Simulation summary

According to LDA (VWN), CoFe3 (Cmmm) has a density of states within about 0.2 eV of the Fermi level of 1.239 states/eV per atom, a mean Fermi velocity of 2.816 10⁵ m/s, a spin polarisation near the Fermi level of -5.01 % and a largest spin moment on one atom of 2.221 μB.
According to GGA-PBEsol, Ga2TeS (R-3m) has a density of states within about 0.2 eV of the Fermi level of 0.409 states/eV per atom and a mean Fermi velocity of 8.671 10⁵ m/s.
At the SCAN level, Cd7Sn (P4/mmm) shows a density of states within about 0.2 eV of the Fermi level of 0.353 states/eV per atom.
At the r²SCAN+rVV10 level, α′-CoFe shows a density of states within about 0.2 eV of the Fermi level of 0.336 states/eV per atom, a mean Fermi velocity of 6.764 10⁵ m/s, a spin polarisation near the Fermi level of -21.81 % and a largest spin moment on one atom of 3.038 μB. In the lab, it shows an ordered moment of 3 μB (B2, for Fe, ordered alloy, approximate value, polarised neutron diffraction).
At the LAK level, AsNb2S4Sc (P-3m1) (remark: doubtful) shows a density of states within about 0.2 eV of the Fermi level of 0.210 states/eV per atom.
According to AM05, SbSeTh (P4/nmm) (keeping the ThSbTe lattice) has a density of states within about 0.2 eV of the Fermi level of 0.495 states/eV per atom.
At the GGA-PBEsol level, Pd2Sb2Sr (P4/nmm) shows a density of states within about 0.2 eV of the Fermi level of 0.472 states/eV per atom.
According to GGA-PBEsol, IrPt2Ni2Si4 (P3m1) has a density of states within about 0.2 eV of the Fermi level of 0.437 states/eV per atom.
According to GGA-PBEsol, Ba2NbO6Ru (P4/mmm) has a density of states within about 0.2 eV of the Fermi level of 0.315 states/eV per atom, a spin polarisation near the Fermi level of -18.45 % and a largest spin moment on one atom of 0.591 μB.
According to LDA, TaTiW2 (Pmmm) has a density of states within about 0.2 eV of the Fermi level of 1.153 states/eV per atom and a mean Fermi velocity of 4.832 10⁵ m/s.
At the GGA-PBE level, Al3Li (P63/mmc) (keeping the LiZn3 lattice) (remark: doubtful) shows a density of states within about 0.2 eV of the Fermi level of 0.342 states/eV per atom.
According to GGA-PBE, Si4TaW (Cmmm) has a density of states within about 0.2 eV of the Fermi level of 0.238 states/eV per atom.
At the PBEsol+SOC level, hexagonal close-packed W shows a density of states within about 0.2 eV of the Fermi level of 0.945 states/eV per atom.
At the rSCAN level, α-Si2W (-0.75% uniaxial strain parallel to [100]) shows a density of states within about 0.2 eV of the Fermi level of 0.068 states/eV per atom, an energy relative to the unstrained cell of 0.943 meV/atom and a uniaxial stress, positive in tension of -3.114 GPa.
According to r²SCAN, NbSi6VW (P2) (remark: doubtful: the k-mesh, or the interpolation on it, may be too coarse) has a density of states within about 0.2 eV of the Fermi level of 0.345 states/eV per atom.
According to GGA-PBEsol, ZrGa2-type Al2Ti (-1.5% isotropic strain within the (001) plane) has a density of states within about 0.2 eV of the Fermi level of 0.416 states/eV per atom, an energy relative to the unstrained cell of 5.435 meV/atom and a mean in-plane stress, positive in tension of -3.646 GPa.
At the r²SCAN level, famatinite-type AsCu3Se4 (+1.5% uniaxial strain parallel to [100]) shows a density of states within about 0.2 eV of the Fermi level of 0.259 states/eV per atom, an energy relative to the unstrained cell of 0.675 meV/atom and a uniaxial stress, positive in tension of 0.713 GPa.
At the GGA-PBEsol level, NbScSn4 (F222) (+1% isotropic strain within the (010) plane) shows a density of states within about 0.2 eV of the Fermi level of 0.432 states/eV per atom, an energy relative to the unstrained cell of 3.125 meV/atom and a mean in-plane stress, positive in tension of 2.526 GPa.
At the GGA-PBEsol level, C5CrTi4 (R-3m) (biaxially strained by -1.5% in the (0001) plane, cell otherwise fixed) shows a density of states within about 0.2 eV of the Fermi level of 0.265 states/eV per atom, a spin polarisation near the Fermi level of 9.17 % and a largest spin moment on one atom of 0.374 μB.
At the revPBE level, CNbSiTa (R3m) (keeping the HfTaCSi lattice) shows a density of states within about 0.2 eV of the Fermi level of 0.685 states/eV per atom and a mean Fermi velocity of 4.909 10⁵ m/s.
At the GGA-PBEsol level, CoGa5Y (P4/mmm) (at 6 GPa) shows a density of states within about 0.2 eV of the Fermi level of 0.247 states/eV per atom.
According to LDA (VWN), NbNi3 (Pmmn) (+1.2% biaxial strain in the (010) plane) has a density of states within about 0.2 eV of the Fermi level of 0.651 states/eV per atom.
At the r²SCAN level, FeMnTi2 (P4/mmm) (biaxially strained by +2.25% in the (001) plane, cell otherwise fixed) (remark: doubtful) shows a density of states within about 0.2 eV of the Fermi level of 0.798 states/eV per atom, a mean Fermi velocity of 3.427 10⁵ m/s, a spin polarisation near the Fermi level of -49.07 % and a largest spin moment on one atom of 1.911 μB.
According to GGA-PBEsol, PbTi2ZrO6 (R32) has a density of states within about 0.2 eV of the Fermi level of 0.462 states/eV per atom, a spin polarisation near the Fermi level of 61.13 % and a largest spin moment on one atom of 0.852 μB.